DFT results

## SiHMe3 adsorbed on bare α-Al2O3(0001), coverage 0.73 per nm², reacted: split into SiC2H7 (on Al and O) and CH3 (on Al), 1 Si-C bond opened
HSE06-D3//r²SCAN+rVV10 results
remark: not checked against measurements; other products may be lower
reactive adsorption energy from the gas (negative if exothermic): -1.36 eV

## GaCl3 on the bare p(2×2)-reconstructed Si(100) surface with buckled dimers, coverage 0.85 per nm², reacted: split into Ga (on Si) and 3 × Cl (on Si), 3 Ga-Cl bonds opened
ωB97M-V//r²SCAN+rVV10 results
remark: the same calculation in r2SCAN+rVV10 missed its lab check; counts from the monomer, though the vapour can be largely dimers; other products may be lower
reactive adsorption energy from the gas (negative if exothermic): -4.10 eV

## SO2/a-SiO2 with 4.1 surface OH groups per nm², coverage 0.69 per nm², reacted: 1 of its O on 1 Si, its S on 1 O, inserted into a surface bond, and in the surface 1 Si-O bond opened
rev-vdW-DF2//r²SCAN+rVV10 results
remark: the same calculation in r2SCAN+rVV10 missed its lab check; one small patch, and a learned potential made the glass; the surface is metastable, as it has a lower form; other products may be lower
reactive adsorption energy from the gas (negative if exothermic): -0.66 eV

## CF3COOH on NH2/NH-covered amorphous Si3N4 (4.3 and 4.3 per nm², respectively), coverage 0.86 per nm², reacted: split into C2O2F3 (on Si) and H (on N), 1 O-H bond opened
ωB97M-V//r²SCAN+rVV10 results
remark: not checked against measurements; one small patch, and a learned potential made the glass; the surface is metastable, as it has a lower form; other products may be lower
reactive adsorption energy from the gas (negative if exothermic): -2.55 eV

## 2,2,6,6-tetramethyl-3,5-heptanedione (enol) adsorbed on hydroxylated monoclinic HfO2(-111), with 2.3 terminal OH and 2.3 bridging OH per nm², coverage 0.57 per nm², reacted: split into C11H19O2 (on Hf) and H (on O), 1 O-H bond opened
rev-vdW-DF2//r²SCAN+rVV10 results
remark: not checked against measurements; other products may be lower
reactive adsorption energy from the gas (negative if exothermic): -1.63 eV

## Si2Cl6 on hydroxylated rutile SnO2 (110) with 4.7 on-top OH and 4.7 bridging OH groups per nm², coverage 0.78 per nm², reacted: split into SiOCl3 (with O from the surface, unbound), SiCl2 (on O) and Cl (on Sn), 1 Si-Si and 1 Si-Cl bonds opened
r²SCAN+rVV10 results
remark: not checked against measurements; electrons probably enter the slab's conduction band, so it's sensitive to the cell and method; depends on the slab's thickness; other products may be lower
reactive adsorption energy from the gas (negative if exothermic): -3.31 eV

## MoO2Cl2 adsorbed on Si0.5Ge0.5(100) with OH on the Si and H on the Ge of each dimer, on alternate sides of the row, coverage 0.82 per nm², reacted: split into MoOCl2 (on Ge and H) and O (on Ge and Si), 1 Mo-O bond opened
RPBE-D3//r²SCAN+rVV10 results
remark: not checked against measurements; one random arrangement of the alloy; other products may be lower
reactive adsorption energy from the gas (negative if exothermic): -0.63 eV

## SiI4 adsorbate on the clean (0001) surface of ruthenium, coverage 0.99 per nm², reacted: split into Si (on Ru) and 4 × I (on Ru), 4 I-Si bonds opened
r²SCAN+rVV10 results
remark: this method missed its lab check
reactive adsorption energy from the gas (negative if exothermic): -8.75 eV